Q: What does B3LYP give for InCd$_{15}$Se$_{16}$ (Im$\bar{3}$m)?
A: The calculated E$_{gap}$ is 0.00 eV.

Q: What does r2SCAN meta-GGA give for Sr$_2$RaO$_3$ (P$\bar{3}$m1)?
A: The calculated E$_{gap}$ is 3.07 eV.

Q: What does r²SCAN+rVV10 give for InTeSe (C2/m)?
A: The calculated E$_{gap}$ is 0.00 eV.

Q: What does HSE06 hybrid DFT give for Na2ZnGeO4 (Pc)?
A: The calculated E$_{gap}$ is 4.55 eV.